- MoO2-type TcO2: r2SCAN Tc 4d orbital occupancy per atom 4.8, occupied Tc 4d band center relative to the valence band maximum -4.19 eV, O 2p orbital occupancy per atom 4.9, occupied O 2p band center relative to the valence band maximum -5.20 eV
- InBeLa3S7 (space group P63, No. 173): r2SCAN S 3p orbital occupancy per atom 4.7, occupied S 3p band center relative to the valence band maximum -1.83 eV
- C15 Zn2Zr: r2SCAN Zr 4d orbital occupancy per atom 3.6, centre of gravity of the occupied Zr 4d states with respect to the Fermi energy -1.63 eV, Zn 3d orbital occupancy per atom 9.9, centre of gravity of the occupied Zn 3d states with respect to the Fermi energy -7.41 eV
- Tl2TeO2F4 (space group C2/m, No. 12): r2SCAN+rVV10 Tl 6s orbital occupancy per atom 1.9, occupied Tl 6s band center relative to the valence band maximum -2.29 eV, Tl 6p orbital occupancy per atom 0.5, occupied Tl 6p band center relative to the valence band maximum -3.42 eV, Te 5s orbital occupancy per atom 0.7, occupied Te 5s band center relative to the valence band maximum -9.83 eV